| compound | symmetry | case | functional | result |
|---|---|---|---|---|
| ordered Hf0.25Zr0.5Ti0.25O2 | Cmmm | -3% biaxial strain in the (001) plane | GGA-PBE | longest Zr–X distance (X = first-shell neighbor) 2.096 Å; perpendicular strain ε_⊥ along the (001) normal 2.127 % |
| ordered Ba0.5Sr0.5Hf0.5Ti0.5O3 | F-43m | - | GGA-PBE | theoretical bandgap 2.47 eV |